Simulation summary

We ran harmonic transition-state theory on optB88-vdW//rev-vdW-DF2 on the dissociation of adsorbed H₂O into adsorbed OH and H on CH₂CHCHCH₂-precovered Ru(0001) (2.0 CH₂CHCHCH₂ per nm²) (surface cell area 1.02 nm²) (remark: the same calculation in rev-vdW-DF2 missed its lab check on clean surfaces' barriers; any barrier to entering the layer is left out) and found that its log10 of the reaction probability per collision from the gas (300 °C, if the layer doesn't block it) is -3.2. When cleavage of WOF₄* into WOF₃* + F* on a tetragonal WSi₂(112) slab terminated by Si and pre-covered by 3.2 N(CH₃)₂ per nm² (surface cell area 1.24 nm²) is calculated with harmonic transition-state theory on r2SCAN+rVV10//rev-vdW-DF2 (remark: the same calculation in rev-vdW-DF2 missed its lab check on clean surfaces' barriers; any barrier to entering the layer is left out; DFT didn't follow the whole path; may be too fast, as any rise to the separated fragments isn't counted), the log10 of the reaction probability per collision from the gas (300 °C, if the layer doesn't block it) is -1.2. We ran harmonic transition-state theory on rev-vdW-DF2 on CH₃OH* → CH₃O* + H* on Mo(321) precovered with 6.3 I/nm² (surface cell area 1.11 nm²) (remark: this method missed its lab check on clean surfaces' barriers; the layer rearranges into a higher form than its reference, and a lower one may exist; any barrier to entering the layer is left out) and found that its log10 of the reaction probability per collision from the gas (300 °C, if the layer doesn't block it) is -0.7. We ran harmonic transition-state theory on rev-vdW-DF2 on the reaction (CH3)2NNH2* → N(CH3)2* + NH2* on Rh(111) precovered with 1.3 hfac per nm² (1.57 nm² cell, hfac: hexafluoroacetylacetonate) (remark: this method missed its lab check on clean surfaces' barriers; any barrier to entering the layer is left out; may be too fast, as any rise to the separated fragments isn't counted) and found that its log10 of the reaction probability per collision from the gas (300 °C, if the layer doesn't block it) is 0.0. We ran harmonic transition-state theory on rev-vdW-DF2 on the surface reaction CH₃CH(CH₃)OH* → CH₃CH(CH₃)O* + H* on the (111) face of iridium at an initial methylcyclopentadienyl (MeCp) coverage of 1.9 nm⁻² (surface cell area 1.61 nm²) (remark: this method missed its lab check on clean surfaces' barriers; any barrier to entering the layer is left out; may be too fast, as any rise to the separated fragments isn't counted) and found that its log10 of the reaction probability per collision from the gas (300 °C, if the layer doesn't block it) is -3.0. We ran harmonic transition-state theory on rev-vdW-DF2 on the dissociation of adsorbed SiH₂I₂ into adsorbed SiH₂I and I on Br-covered, Si-terminated tetragonal MoSi₂(112) (6.5 Br nm⁻²) (surface cell area 1.24 nm²) (remark: this method missed its lab check on clean surfaces' barriers; the layer has a lower arrangement that the search missed; the barrier may be too high, as the path starts above the reactants' lowest state; the surface itself rearranges; the layer rearranges into a higher form than its reference, and a lower one may exist) and found that its log10 of the reaction probability per collision from the gas (300 °C, if the layer doesn't block it) is -19.6. We ran harmonic transition-state theory on rev-vdW-DF2 on the reaction Ru(Me-amd)2(CO)2* → Ru(Me-amd)(CO)2* + Me-amd* on Al-terminated RuAl(100) precovered with 13.6 H per nm² (1.61 nm² cell, Me-amd: N,N'-dimethylacetamidinate) (remark: this method missed its lab check on clean surfaces' barriers; the barrier may be far too high, as the path may not begin at the reactant's lowest pose; any barrier to entering the layer is left out; DFT didn't follow the whole path; may be too fast, as any rise to the separated fragments isn't counted) and found that its log10 of the reaction probability per collision from the gas (300 °C, if the layer doesn't block it) is 0.0. We ran harmonic transition-state theory on rev-vdW-DF2 on the elementary step AlI₃* → AlI₂* + I* on the I-precovered (6.4 per nm²) Al-terminated Al₃Ti(110) surface (surface cell area 1.4 nm²) (remark: this method missed its lab check on clean surfaces' barriers; the layer has a lower arrangement that the search missed; the surface itself rearranges; the layer rearranges into a higher form than its reference, and a lower one may exist; only an estimate, as no saddle converged; may be too fast, as any rise to the separated fragments isn't counted) and found that its log10 of the reaction probability per collision from the gas (300 °C, if the layer doesn't block it) is -17.4. When the reaction Ni(dmap)2* → Ni(dmap)* + dmap* on Ni/Si-terminated NiSi(111) precovered with 3.9 CH3 per nm² (1.54 nm² cell, dmap: 1-dimethylamino-2-propoxide) is calculated with harmonic transition-state theory on rev-vdW-DF2 (remark: this method missed its lab check on clean surfaces' barriers; the barrier may be far too high, as the path may not begin at the reactant's lowest pose; the saddle has no imaginary mode on a rigid slab; the layer rearranges into a higher form than its reference, and a lower one may exist; DFT didn't follow the whole path; may be too fast, as any rise to the separated fragments isn't counted), the log10 of the reaction probability per collision from the gas (300 °C, if the layer doesn't block it) is -2.2. When the reaction IrCl(CO)3* → Ir(CO)3* + Cl* on Si-terminated IrSi(011) (axes b < a < c) precovered with 7.6 Si per nm² (1.57 nm² cell) is calculated with harmonic transition-state theory on rev-vdW-DF2 (remark: this method missed its lab check on clean surfaces' barriers; no saddle, as the path falls straight to the products; may be too fast, as any rise to the separated fragments isn't counted), the log10 of the reaction probability per collision from the gas (300 °C) is 0.0. When SiH₃N(CH₃)₂(a) → SiH₂N(CH₃)₂(a) + H(a) on Si-terminated NbSi₂(101̄2) predosed to a coverage of 5.2 I atoms/nm² (surface cell area 1.53 nm²) is calculated with harmonic transition-state theory on optB88-vdW//rev-vdW-DF2 (remark: the same calculation in rev-vdW-DF2 missed its lab check on clean surfaces' barriers; the surface itself rearranges; the layer rearranges into a higher form than its reference, and a lower one may exist; any barrier to entering the layer is left out; no saddle, as the path falls straight to the products; may be too fast, as any rise to the separated fragments isn't counted), the log10 of the reaction probability per collision from the gas (300 °C, if the layer doesn't block it) is -1.1. We ran harmonic transition-state theory on RPBE//rev-vdW-DF2 on the reaction H2* → 2 H* on Si-terminated Mo3Si(110) precovered with 17.7 H per nm² (surface cell area 1.35 nm²) (remark: the layer rearranges into a higher form than its reference, and a lower one may exist; the search may have missed a lower arrangement of the layer) and found that its log10 of the reaction probability per collision from the gas (300 °C, if the layer doesn't block it) is -6.8. When the surface reaction Ti(CH₃)Cl₃* → Ti(CH₂)Cl₃* + H* on silicon-terminated C54-TiSi₂(111) precovered with 17.6 hydrogen atoms/nm² (surface cell area 1.36 nm²) is calculated with harmonic transition-state theory on RPBE//rev-vdW-DF2 (remark: the layer has a lower arrangement that the search missed; the surface itself rearranges; the layer rearranges into a higher form than its reference, and a lower one may exist; the search may have missed a lower arrangement of the layer; may include a further rebuilding of the surface; may be too fast, as any rise to the separated fragments isn't counted), the log10 of the reaction probability per collision from the gas (300 °C, if the layer doesn't block it) is -30.8. When the reaction CoCl2* → CoCl* + Cl* on Si-terminated CoSi2(111) precovered with 5.4 CH3 per nm² (1.12 nm² cell) is calculated with harmonic transition-state theory on RPBE//rev-vdW-DF2 (remark: the saddle has no imaginary mode on a rigid slab; the surface itself rearranges), the log10 of the reaction probability per collision from the gas (300 °C, if the layer doesn't block it) is 0.0. We ran harmonic transition-state theory on rev-vdW-DF2 on the reaction Sc(acac)3* → Sc(acac)2* + acac* on Al/Sc-terminated Al3Sc(111) precovered with 3.4 C2H5 per nm² (2.03 nm² cell, acac: acetylacetonate) (remark: this method missed its lab check on clean surfaces' barriers; DFT didn't follow the whole path; may be too fast, as any rise to the separated fragments isn't counted) and found that its log10 of the reaction probability per collision from the gas (300 °C, if the layer doesn't block it) is -4.7. When the reaction Ni(CH2CHCH2)(Cp)* → Ni(CH2CCH2)(Cp)* + H* on Ni-terminated δ-Ni2Si(100) (axes b < a < c) precovered with 1.9 CH2CHCH2 per nm² (1.05 nm² cell) is calculated with harmonic transition-state theory on r2SCAN+rVV10//rev-vdW-DF2 (remark: the same calculation in rev-vdW-DF2 missed its lab check on clean surfaces' barriers; the layer rearranges into a higher form than its reference, and a lower one may exist; close to its periodic image, so may depend on the cell's size; DFT didn't follow the whole path; may be too fast, as any rise to the separated fragments isn't counted), the log10 of the reaction probability per collision from the gas (300 °C, if the layer doesn't block it) is 0.0.